Simulation summary

Se1 Te1 Zn2 (No. 115) / LDA / volume per atom 24.5 Å3/atom
Al1 As3 Ga2 (No. 156) / LDA / volume per atom 22.3 Å3/atom